Computed values

DFT (r2SCAN) run on TiVGeC (space group P-3m1) finished: reflectance (450 nm) = 46 %, reflectance (550 nm) = 46 %, reflectance (633 nm) = 49 %, reflectance (650 nm) = 50 %